DFT results

[r²SCAN with HSE06 band edges] SiGe(110)–NiAs interface (remark: this method failed its lab check): n-type Schottky barrier = 0.73 eV, p-type Schottky barrier = 0.31 eV
[r²SCAN+rVV10 with HSE06 band edges] rhombohedral Al4C3(0001)/rhombohedral Ca2PI(0001): ΔEv (Al4C3 relative to Ca2PI) = 1.47 eV, ΔEc (Al4C3 relative to Ca2PI) = 1.28 eV
[r²SCAN+rVV10] tetragonal ZnP2(001)/cubic C(100): work of interfacial separation = 1.54 J m-2, shortest nearest-neighbor distance across the interface = 1.90 Å, potential step due to the interface dipole = -1.10 eV
[r²SCAN+rVV10] hexagonal MoC(11-20)/orthorhombic AlGaN2(100) [wurtzite (11-20)]: shortest nearest-neighbor distance across the interface = 1.52 Å, potential step due to the interface dipole = 0.69 eV
[r²SCAN+rVV10] tetragonal TiAlN2(001) [rock salt (100)]/hexagonal K3As(10-11): shortest nearest-neighbor distance across the interface = 2.54 Å, potential step due to the interface dipole = 0.50 eV
[r²SCAN+rVV10] hexagonal Ti(10-10)/tetragonal SnO2(101) (remark: this method failed a lab check: work of separation): work of interfacial separation = 6.44 J m-2
[r²SCAN+rVV10] orthorhombic PdSi(011)/cubic YZn(100): work of interfacial separation = 3.08 J m-2, shortest nearest-neighbor distance across the interface = 2.80 Å, contact potential difference = 1.77 eV
[r²SCAN with HSE06's opening] SiO2(amorphous)/HfO2(largely crystalline) with a layer of 75% La–25% Sn mixed oxide (remark: a learned potential made the glass): theoretical band gap Eg of the slab = 4.307 eV
[r²SCAN+rVV10 with HSE06 band edges] orthorhombic GeSe(100)/orthorhombic BaGeO3(001): ΔEv (GeSe relative to BaGeO3) = 3.28 eV, ΔEc (GeSe relative to BaGeO3) = -0.89 eV
[r²SCAN+rVV10] orthorhombic Sr2SnS4(100)/rhombohedral Zn2SiO4(11-20): work of interfacial separation = 0.89 J m-2, shortest nearest-neighbor distance across the interface = 2.30 Å, potential step due to the interface dipole = -1.82 eV
[r²SCAN+rVV10] I4/mcm Ta5Si3(211) on R-3m MgB9N(10-11) (remark: this method failed a lab check: work of separation): work of interfacial separation = 3.93 J m-2
[r²SCAN+rVV10 with HSE06 band edges] cubic InAs(100)/cubic InP(100), coincidence cell 2 (remark: this method missed its lab check): ΔEc (InAs relative to InP) = -0.69 eV; vs measured: the interface of InP with InAs: conduction band offset 0.5 eV (InP's edge is the higher)
[r²SCAN with HSE06 band edges] CdSe(10-10)–Fe3Si interface (remark: this method failed a lab check: a barrier's change between two contacts on one III–V crystal; this method failed a lab check: a barrier's change between two nitrides or other such compounds on Si or Ge): n-type Schottky barrier = -0.18 eV, p-type Schottky barrier = 1.60 eV
[r²SCAN+rVV10] Fm-3m MgO(100) on Fm-3m Pd(100) (remark: this method missed its lab check): film material's bulk static relative permittivity normal to the interface = 9.38, surface-normal component of the film material's bulk electronic dielectric tensor = 3.01
[r2SCAN meta-GGA] crystalline Nb3VC4 on amorphous HfO2 with 2 O/nm² between them (remark: a learned potential made the glass; this method failed its lab check): metal gate effective work function = 5.085 eV
[r²SCAN+rVV10] Pnma GdGaO3(110) on Pca21 Bi2MoO6(120): work of interfacial separation = 1.43 J m-2, shortest nearest-neighbor distance across the interface = 2.02 Å, potential step due to the interface dipole = -0.11 eV